A surface Al atom (bonded to 3 N, and to S of the adsorbate; 1.8 Å below the adsorbate-free surface's top heavy atom) beside intact adsorbed EtSH on AlN(0001), with three F for every four top Al atoms (coverage 1.00 per nm²) was studied in HSE06 ΔSCF on r²SCAN+rVV10 geometries (remark: its lab check passed, but had no case like this; the slab has an unscreened polarization field; the slab's own field lowers the top's lines by roughly 0.55 eV against the substrate's; a bond of the surface opens), where its core-level Al 2p3/2 binding-energy shift (relative to the substrate's own line) equals 0.05 eV. An Al atom (in CH3AlCl; bonded to C and Cl, and to 2 O of the surface) of reacted AlMe2Cl (split into CH3AlCl (on Ga and O) and CH3 (on Ga)) on clean (010) surface of β-Ga2O3 (adsorbed at a surface density of 0.73 × 10¹⁴ per cm²) was studied in r²SCAN ΔSCF on r²SCAN+rVV10 geometries (remark: not checked against measurements; the surface is metastable, as it has a lower form; other products may be lower), where its core-level Al 2p3/2 binding-energy shift (relative to Al bonded to 2 C and Cl in gaseous AlMe2Cl) equals -0.41 eV, its initial-state part of the Al 2p3/2 shift (relative to Al bonded to 2 C and Cl in gaseous AlMe2Cl) equals 0.82 eV and its final-state (screening) part of the Al 2p3/2 shift (relative to Al bonded to 2 C and Cl in gaseous AlMe2Cl) equals -1.23 eV. An Al atom (bonded to 3 O of the surface) of the adsorbed product of the step O-H* + (O)2AlMe* → (O)3Al* + CH4 (earlier: AlMe3 monomer binds at O-H and loses Me as CH4, then the grafted group loses Me as CH4 to another O-H) on a-SiO2 (4.1 OH/nm²) (adsorbed at a surface density of 0.69 × 10¹⁴ per cm²) was studied in HSE06 ΔSCF on r²SCAN+rVV10 geometries (remark: not checked against measurements; one small patch, and a learned potential made the glass; the surface is metastable, as it has a lower form; the product may have lower forms), where its core-level Al 2p3/2 binding-energy shift (relative to Al bonded to 3 C in gaseous AlMe3) equals 2.43 eV. Within r²SCAN ΔSCF on r²SCAN+rVV10 geometries, a surface Al atom (bonded to 3 O, and to N of the adsorbate; 0.3 Å above the adsorbate-free surface's top heavy atom) beside intact adsorbed HNEtMe on bare alpha-Al2O3 (0001) (adsorbed at a surface density of 0.73 × 10¹⁴ per cm²) is found to have a core-level Al 2p3/2 binding-energy shift (relative to the substrate's own line) of -0.49 eV, an initial-state part of the Al 2p3/2 shift (relative to the substrate's own line) of -0.82 eV and a final-state (screening) part of the Al 2p3/2 shift (relative to the substrate's own line) of 0.33 eV. Within r²SCAN ΔSCF on r²SCAN+rVV10 geometries, an Al atom (in C4H10AlO; bonded to O and C, and to Ge of the surface) of reacted AlMe2(OiPr) (split into C4H10AlO (on Ge and Si) and CH3 (on Si)) on bare Si0.5Ge0.5(100), with buckled dimers (p(2×2)) (coverage 0.82 per nm²) (remark: not checked against measurements; one random arrangement of the alloy; other products may be lower) is found to have a core-level Al 2p3/2 binding-energy shift (relative to Al bonded to O and 2 C in gaseous AlMe2(OiPr)) of -0.31 eV, an initial-state part of the Al 2p3/2 shift (relative to Al bonded to O and 2 C in gaseous AlMe2(OiPr)) of 2.44 eV and a final-state (screening) part of the Al 2p3/2 shift (relative to Al bonded to O and 2 C in gaseous AlMe2(OiPr)) of -2.75 eV. An Al atom (bonded to 4 Cl) of intact adsorbed Al2Cl6 on uncovered (111) face of copper (adsorbed at a surface density of 1.14 × 10¹⁴ per cm²) was studied in RPBE ΔSCF on r²SCAN+rVV10 geometries (remark: not checked against measurements; partly dissociated, with a bond stretched by over 18%; at best metastable, as a reacted form is lower), where its core-level Al 2p3/2 binding-energy shift (relative to Al bonded to 4 Cl in gaseous Al2Cl6, after adding the adsorbate-free surface's work function) equals -2.53 eV. Within r²SCAN ΔSCF on r²SCAN+rVV10 geometries, an Al atom (in AlCl2; bonded to 2 Cl, and to 2 O of the surface) of the adsorbed product of the step O-H* + AlCl3 → O-AlCl2* + HCl on surface-hydroxylated anatase TiO2(001) (4.7 OH_t/nm²) (adsorbed at a surface density of 0.78 × 10¹⁴ per cm²) (remark: not checked against measurements; the real surface's full reconstruction is left out; the product may have lower forms) is found to have a core-level Al 2p3/2 binding-energy shift (relative to Al bonded to 3 Cl in gaseous AlCl3) of -2.73 eV, an initial-state part of the Al 2p3/2 shift (relative to Al bonded to 3 Cl in gaseous AlCl3) of -1.45 eV and a final-state (screening) part of the Al 2p3/2 shift (relative to Al bonded to 3 Cl in gaseous AlCl3) of -1.28 eV. Within RPBE ΔSCF on r²SCAN+rVV10 geometries, an Al atom (bonded to 2 C and Cl, and to 3 W of the surface) of intact adsorbed AlMe2Cl on uncovered (110) face of tungsten (adsorbed at a surface density of 0.88 × 10¹⁴ per cm²) (remark: not checked against measurements; at best metastable, as a reacted form is lower) is found to have a core-level Al 2p3/2 binding-energy shift (relative to Al bonded to 2 C and Cl in gaseous AlMe2Cl, after adding the adsorbate-free surface's work function) of -2.90 eV. Within r²SCAN ΔSCF on r²SCAN+rVV10 geometries, an Al atom (bonded to 2 C and Cl, and to N of the surface) of intact adsorbed AlMe2Cl on TiN(111) with NH adsorbed at 100% of the lattice positions that the next N atoms would occupy (adsorbed at a surface density of 1.08 × 10¹⁴ per cm²) (remark: not checked against measurements; an idealized termination; a bond of the surface opens) is found to have a core-level Al 2p3/2 binding-energy shift (relative to Al bonded to 2 C and Cl in gaseous AlMe2Cl, after adding the adsorbate-free surface's work function) of -4.96 eV, an initial-state part of the Al 2p3/2 shift (relative to Al bonded to 2 C and Cl in gaseous AlMe2Cl, after adding the adsorbate-free surface's work function) of -2.81 eV and a final-state (screening) part of the Al 2p3/2 shift (relative to Al bonded to 2 C and Cl in gaseous AlMe2Cl, after adding the adsorbate-free surface's work function) of -2.15 eV. Within r²SCAN ΔSCF on r²SCAN+rVV10 geometries, an Al atom (in C2H6Al; bonded to 2 C, and to 2 Al of the surface) of the adsorbed product of the step AlHMe2 → AlMe2* + H* on uncovered (111) face of aluminum (adsorbed at a surface density of 0.91 × 10¹⁴ per cm²) (remark: not checked against measurements; the product may have lower forms) is found to have a core-level Al 2p3/2 binding-energy shift (relative to Al bonded to H and 2 C in gaseous AlHMe2, after adding the adsorbate-free surface's work function) of -3.40 eV, an initial-state part of the Al 2p3/2 shift (relative to Al bonded to H and 2 C in gaseous AlHMe2, after adding the adsorbate-free surface's work function) of 0.22 eV and a final-state (screening) part of the Al 2p3/2 shift (relative to Al bonded to H and 2 C in gaseous AlHMe2, after adding the adsorbate-free surface's work function) of -3.62 eV. An Al atom (bonded to 2 C and Cl, and to O of the surface) of intact adsorbed AlMe2Cl on amorphous HfO2 with a surface fluorine density of 6.7 nm⁻² (adsorbed at a surface density of 0.84 × 10¹⁴ per cm²) was studied in r²SCAN ΔSCF on r²SCAN+rVV10 geometries (remark: not checked against measurements; one small patch, and a learned potential made the glass; the surface is metastable, as it has a lower form), where its core-level Al 2p3/2 binding-energy shift (relative to Al bonded to 2 C and Cl in gaseous AlMe2Cl) equals -1.62 eV, its initial-state part of the Al 2p3/2 shift (relative to Al bonded to 2 C and Cl in gaseous AlMe2Cl) equals -0.28 eV and its final-state (screening) part of the Al 2p3/2 shift (relative to Al bonded to 2 C and Cl in gaseous AlMe2Cl) equals -1.34 eV. Within PBEsol ΔSCF on r²SCAN+rVV10 geometries, an Al atom (in C2H6Al; bonded to 2 C, and to 2 As of the surface) of the adsorbed product of the step AlMe3 → AlMe2* + Me* on bare GaAs(110) (coverage 0.74 per nm²) (remark: not checked against measurements; the product may have lower forms) is found to have a core-level Al 2p3/2 binding-energy shift (relative to Al bonded to 3 C in gaseous AlMe3) of -1.42 eV.